Formula & Symmetry & Case & Functional & Remark & Result & experiment \\
\hline
Fe5 Hg1 & Cmmm & - & vdW-DF-cx & - & N(E) within ~0.2 eV of E$_F$ 0.729 states/eV per atom; near-E$_F$ spin polarization -31.50 %; largest local spin magnetic moment μ$_{spin}$ 2.524 μ_B & - \\
Co1 Ge3 Pt4 & I4/mmm & - & PET-OMat-S (machine-learned potential) & - & atomic volume 15.5 Å³ per atom & - \\
Cu3 Ga1 Sn4 Sr2 & P-4m2 & - & r2SCAN meta-GGA & doubtful & N(E) within ~0.2 eV of E$_F$ 0.364 states/eV per atom & - \\
As1 Cr1 O1 Si1 & Pmmn & spins parallel & DFT (PBEsol) & doubtful & N(E) within ~0.4 eV of E$_F$ 0.352 states/eV per atom & - \\
Al3 Mg1 Rh4 & Cmmm & - & rSCAN & - & N(E) within ~0.2 eV of E$_F$ 0.172 states/eV per atom & - \\
Ir1 Mo1 Nb2 & Fm-3m & - & PET-OMat-S (machine-learned potential) & - & formation enthalpy -0.27 eV/atom & - \\
C1 S2 & P4$_2$/mnm & at 4.5 GPa & HSE06+D3 & - & lattice constant a 4.733 angstrom; c 5.465 angstrom; volumetric mass density 2.065 g cm⁻³; mean nearest-neighbor separation 1.534 angstrom; shortest C–neighbor distance in the first coordination shell 1.534 angstrom; longest C–neighbour distance in the first coordination sphere 1.534 angstrom & C1 S2 (Cmce) at ambient pressure: density = 1.554 g/cm³ \\
Al1 Sr2 Zn3 & P-6m2 & - & DFT (PBEsol) & - & formation enthalpy -0.20 eV/atom & - \\
Al2 Ga2 Se3 Te3 & P2/m & - & r²SCAN+D3(BJ) & - & Al-site bond length averaged over the 6 nearest neighbours 2.711 angstrom & - \\
O3 Sn1 Sr1 & Imma & +3.6% uniaxial strain along [010] & r2SCAN meta-GGA & - & elastic strain energy 11.11 meV atom⁻¹; σ (uniaxial, tension positive) 7.356 GPa & - \\
B2 Ca1 F2 O3 & P31m & - & r2SCAN meta-GGA & - & elastic stiffness c44 27.18 GPa & - \\
V4SiSe8 & F-43m & - & SevenNet-0 (machine-learned potential) & - & atomic volume 20.4 Å³ per atom & - \\
Cd1 F6 Mo1 & R-3 & - & HSE06 hybrid DFT & doubtful: it includes the strain energy of another functional's geometry & formation enthalpy -2.52 eV/atom & - \\
Li3TaO4 & I-43m & - & r2SCAN meta-GGA & doubtful: the cell isn't fully relaxed & strong-absorption onset (α = 10 μm⁻¹) 5.659 eV; reflectivity R(λ = 589 nm) 11.25 %; refractive index at 589 nm 2.010; extinction coefficient at 589 nm 0.000; refractive index at 193 nm 2.792; extinction coefficient at 193 nm 1.493 & - \\
La4 N2 O3 & C2/m & - & HSE06 hybrid DFT & - & lattice constant a 12.18 angstrom; b 3.683 angstrom; c 9.371 angstrom; volumetric mass density 6.069 g cm⁻³; mean nearest-neighbor separation 2.396 angstrom; conventional-cell β 124.7 deg & - \\
Hf4 N4 W1 & I4/m & +1.2% biaxial strain in the (100) plane & MACE-MPA-0 (machine-learned potential) & - & atomic volume 12.6 Å³ per atom & - \\
Al1 C2 Hf4 Se1 & P-6m2 & -0.75% biaxial strain in the (0001) plane & r2SCAN meta-GGA & - & theoretical bandgap energy 0.00 eV & - \\
Fe4 Ga1 Ge1 Ir2 & P-4m2 & - & PBEsol+SOC & - & total magnetic moment per atom 1.23 μ_B/atom & - \\
C$_{16}$H$_{11}$ClO & P1 & +2.25% uniaxial strain along [010] & r²SCAN+D3(BJ) & - & hole eff. mass (directional harmonic avg.) 2.949 m_0; elastic strain energy 0.111 meV atom⁻¹; σ (uniaxial, tension positive) 0.201 GPa & - \\
Hg4CdSe4Te & Imm2 & - & DFT-LDA & doubtful: it includes the strain energy of another functional's geometry & formation enthalpy -0.20 eV/atom & - \\
Mg1 Pt1 Si1 & Pnma & - & MACE-MPA-0 (machine-learned potential) & - & formation enthalpy -0.74 eV/atom & - \\
B-V$_2$O$_5$ & - & - & HSE06 hybrid DFT & - & theoretical bandgap energy 2.54 eV & V2O5 (Pmmn): band gap = 2.1 eV \\
TaFeGa5 & P4/mmm & - & PET-OMat-S (machine-learned potential) & - & formation enthalpy -0.11 eV/atom & - \\
O8 Ti1 Zr3 & P-43m & +2.4% biaxial strain in the (001) plane & MACE-MPA-0 (machine-learned potential) & - & elastic strain energy 15.12 meV atom⁻¹; direction-averaged in-plane stress σ$_{ip}$ (positive for tension) 8.701 GPa & - \\
Mo1 Ni1 Ru3 Si7 & Pmm2 & - & PET-OMat-S (machine-learned potential) & doubtful: it relaxed to a cell whose proportions differ from the given one's by over 8% & formation enthalpy -0.26 eV/atom & - \\
Cu2 Ge1 Te4 Zn1 & Aem2 & - & HSE06 hybrid DFT & doubtful: it includes the strain energy of another functional's geometry & ΔE vs. I-42m order 3.383 meV atom⁻¹ & - \\
Pt3 Zr1 & Pm-3m & on the lattice of LaPt3 & r2SCAN meta-GGA & - & mean nearest-neighbor separation 2.980 angstrom; Zr-site bond length averaged over the 12 nearest neighbours 2.980 angstrom & - \\
C1 Sn1 & P3m1 & - & r2SCAN meta-GGA & - & N(E) within ~0.2 eV of E$_F$ 0.207 states/eV per atom & - \\
cubic ZrO$_2$ & Fm-3m & - & rVV10+U & - & G$_{VRH}$ 102.6 GPa; Young's modulus (Voigt–Reuss–Hill average) 268.7 GPa; elastic stiffness c11 514.8 GPa; elastic stiffness c12 95.75 GPa; elastic stiffness c44 60.79 GPa & Young's modulus = 200 GPa (cubic, ceramic, 293 K), C11 = 410 GPa (cubic, single crystal, Y2O3-stabilised, 4-20 wt% Y2O3), C12 = 110 GPa (cubic, single crystal), C44 = 60 GPa (cubic, single crystal, Y2O3-stabilised, 4-20 wt% Y2O3); ZrO2 (monoclinic, P21/c): shear modulus = 96 GPa (polycrystal, 298 K) \\
Li3 O4 Sb1 & P-43n & - & vdW-DF-cx & - & theoretical bandgap energy 2.44 eV & - \\
Ni2 Ru1 Si4 V2 & P3m1 & - & SCAN+rVV10 & - & atomic volume 13.9 Å³ per atom & - \\
Co1 H6 Rb3 & Fm-3m & - & B1WC & - & atomic volume 14.8 Å³ per atom & - \\